DFT results

| compound | space group | system | observed | functional | remark | result |
|---|---|---|---|---|---|---|
| ScInN2 | R-3m | Ti substituting for In, under +1.6% of biaxial strain in the (0001) plane ({111} on the underlying cubic axes), 7.69% Ti | - | r2SCAN | - | net spin moment of the cell 1 μB; largest spin moment on one atom 0.568 μB |
| Bi3SbSeTe5 | Cm | sheet, 1 layer | - | r2SCAN+rVV10 | - | cleavage energy 0.30 J/m2 |
| Sn3GeO4 | I4mm | two-dimensional structure, 1 layer | - | HSE06@PBE | - | calculated smallest direct gap 3.846 eV |
| PbSnS2 | Amm2 | - | - | r2SCAN+rVV10 | - | volume 24.7 Å³/atom |
| Co2NiSi6(100) surface | Immm | 7.5 Å film | - | MACE-MPA-0 (machine-learned potential) | - | surface energy 1.48 J/m2 |
| GaAlNAs(11-20) surface | P3m1 | 5.4 Å film | - | optB88-vdW | - | surface energy 0.56 J/m2 |
| CaGa2Sb2 | R-3m | - | - | PET-MAD-S 1.6 (machine-learned potential) | - | shear modulus (Hill average) 25.37 GPa; Young's modulus (Hill average) 64.33 GPa; elastic constant C11 90.63 GPa; elastic constant C12 25.07 GPa; elastic constant C13 32.00 GPa; elastic constant C33 60.88 GPa |
| M'-LuTaO4 | P2/c | - | - | r2SCAN | - | mean distance from Lu to its 6 nearest neighbours 2.269 Å |
| ZrSSe | P3m1 | - | - | PBE+D3(BJ) | - | calculated smallest direct gap 1.207 eV |
| Sc2AlAs3 | Immm | - | - | LDA | doubtful: it includes the strain energy of another functional's geometry | formation energy -1.00 eV/atom |
| TaWMo2P4 | Amm2 | neutral Mo vacancy (V_Mo) (site 2 of 2), 24-atom cell | - | r2SCAN | - | density of states within about 0.4 eV of the Fermi level 0.332 states/eV per atom |
| MgZnO2 | P3m1 | - | Mg0.5Zn0.5O (alloy): band gap = 4.5 eV (film, metastable solid solution) | PBE0@PBE | - | calculated widest gap near the Fermi level 4.220 eV; calculated gap between filled and empty levels 4.220 eV |
| YScInN3(11-20) surface | P3m1 | 5.0 Å film | - | PBE | - | calculated smallest direct gap 0.411 eV |
| MoW3S8 | - | two-dimensional structure | - | HSEsol | doubtful: it includes the strain energy of another functional's geometry | energy of mixing from WS2 and MoS2 as such sheets -1.525 meV/atom |
| Zn5S2SeTe2(010) surface | Imm2 | 4.1 Å film | - | PBE | - | ionization potential 5.13 eV |
| Sc2TaNbO8(010) surface | Cmmm | 6.9 Å film | - | PBE | - | mean distance to the nearest neighbour 1.972 Å; distance between the film's outermost nuclei 6.229 Å; shortest distance between two atoms 1.888 Å |
| MgCdO2 | P4/mmm | - | - | PBEsol | - | bulk modulus 150 GPa |
| HfZr4N5(001) surface | I4/m | 4.5 Å film | - | PBEsol | - | mean distance to the nearest neighbour 2.198 Å; distance between the film's outermost nuclei 2.313 Å; shortest distance between two atoms 2.134 Å |
| Li2Fe2CS | P4mm | neutral O interstitial (O_i), 24-atom cell | - | PBE+U | - | density of states within about 0.4 eV of the Fermi level 0.272 states/eV per atom |
| zinc-blende CdS(110) surface | F-43m | 4.2 Å film | bulk CdS (cubic, F-43m): band gap = 2.48 eV | PBE | - | calculated smallest direct gap 2.075 eV |
| Ta2NbAlCN3 | Pmm2 | - | - | MACE-MPA-0 (machine-learned potential) | doubtful: the cell and its end members may not have kept one structure | energy of mixing from Nb3AlCN3 and Ta3AlCN3 in the Pmm2 structure 0.978 meV/atom |
| GaAl4PAs4 | R3m | (11-20) surface, 8.0 Å film | - | PBEsol0 | - | calculated band gap 2.44 eV |
| Cu2Al3 | - | (0001) thin film, about 10 Å thick | - | PBE | - | calculated band gap 0.00 eV |
| Mg2CdZn2S5 | R3m | - | - | r2SCAN+SOC | - | hole mass (harmonic mean over directions) 0.758 m_e |
| Nb2SiN | Amm2 | - | - | PBE | - | density of states within about 0.4 eV of the Fermi level 0.488 states/eV per atom |
| TaVSn4S2Se10 | - | sheet | - | PBE | - | formation energy -0.47 eV/atom |
| Cu2PdSn | P2_1/m | - | - | PBEsol | - | volume 14.5 Å³/atom |
| Mg2Cd2ZnS3Se2 | P1 | - | - | PET-OMat-S (machine-learned potential) | - | volume 25.0 Å³/atom |
| SnZnSe2 | R3m | two-dimensional structure, 2 layers | - | PBE+D3(BJ) | doubtful | electron affinity 3.99 eV |
| Au(110) surface | - | 4.3 Å film | Au (Fm-3m): mean surface energy = 1.35 J/m² (solid-vapor interface) | PBEsol+D3(BJ) | doubtful: it includes the strain energy of another functional's geometry | surface energy 2.46 J/m2 |
| Cs2Pt3S2Se2(110) surface | Fmm2 | 5.6 Å film | - | PBEsol | - | electron affinity 3.15 eV |
| Fe2CoPd | P4/mmm | - | - | PET-OMat-S (machine-learned potential) | without LO-TO splitting | highest zone-center phonon 243 cm-1 |